Simulation summary

* layered perovskite Sr₂RuO₄ in I4/mmm: r²SCAN density of states within about 0.2 eV of the Fermi level 0.200 states/eV per atom, spin polarisation near the Fermi level -88.16 %, largest spin moment on one atom 1.441 μB
* V₅CN₄ in R3̄m, at a pressure of 3 GPa: r²SCAN density of states within about 0.2 eV of the Fermi level 0.716 states/eV per atom
* intermetallic LiMg₂ in P6₃/mmc, uniaxially strained by -1% along [0001]: r²SCAN (remark: doubtful) density of states within about 0.2 eV of the Fermi level 0.362 states/eV per atom
* L12 Pd₃Fe, biaxially strained by +1.2% in the (001) plane: WC density of states within about 0.2 eV of the Fermi level 0.822 states/eV per atom, mean Fermi velocity 3.098 10⁵ m/s, spin polarisation near the Fermi level -45.47 %, largest spin moment on one atom 3.331 μB [expt.: unstrained Pd3Fe (AuCu3 type, Pm-3m): ordered moment 2.73 μB (for Fe, literature value, atomic order possibly incomplete)]
* BP in P6₃/mmc: LDA density of states within about 0.2 eV of the Fermi level 0.262 states/eV per atom, mean Fermi velocity 10.39 10⁵ m/s, energy relative to the zinc blende structure 1191 meV/atom
* InGaCuO₄ (indium gallium copper oxide) in R3m, uniaxially strained by -1% along [0001]: GGA-PBEsol density of states within about 0.2 eV of the Fermi level 0.277 states/eV per atom, spin polarisation near the Fermi level -87.55 %, largest spin moment on one atom 0.614 μB, energy relative to the unstrained cell 0.268 meV/atom, uniaxial stress, positive in tension -1.306 GPa
* intermetallic Mn₂FePt₃ in Pmmm: GGA-PBE (remark: not the ground state) density of states within about 0.2 eV of the Fermi level 0.912 states/eV per atom, spin polarisation near the Fermi level -14.66 %, largest spin moment on one atom 3.455 μB
* CoAgSi₂ (cobalt silver silicide) in Pmn2₁, at a pressure of 1.5 GPa: vdW-DF-C09 density of states within about 0.2 eV of the Fermi level 0.413 states/eV per atom
* intermetallic NbTi₂Al₆ in C222, cell parameters taken from NbW₂Al₆: rSCAN density of states within about 0.2 eV of the Fermi level 0.996 states/eV per atom
* CoPt₂NiGe₄ (cobalt platinum nickel germanide) in Pm, +1.6% axial strain along [100] at fixed cross-section: LAK density of states within about 0.2 eV of the Fermi level 0.338 states/eV per atom
* Mg₂CuO₂Cl₂ in I4/mmm: rev-vdW-DF2 density of states within about 0.2 eV of the Fermi level 0.127 states/eV per atom
* BAlSb₂ in R3m, (0001)-plane biaxial strain: +1%, cell clamped out of plane: r²SCAN (remark: doubtful: the average over energy may be far from the value at the Fermi level itself, and can even change the other way) density of states within about 0.2 eV of the Fermi level 0.017 states/eV per atom
* PtNi₃GeSi₃ in Pm, +3% axial strain along [001] at fixed cross-section: r²SCAN density of states within about 0.2 eV of the Fermi level 0.341 states/eV per atom, energy relative to the unstrained cell 8.473 meV/atom, uniaxial stress, positive in tension 6.507 GPa
* TiGeSi in Fdd2, uniaxially strained by +1% along [010]: GGA-PBE density of states within about 0.2 eV of the Fermi level 0.369 states/eV per atom
* CsCl-type LiHg in Pm-3m: r²SCAN density of states within about 0.2 eV of the Fermi level 0.289 states/eV per atom, mean Fermi velocity 12.47 10⁵ m/s
* intermetallic Pt₄IrAl₃ in P3m1: r²SCAN density of states within about 0.2 eV of the Fermi level 0.460 states/eV per atom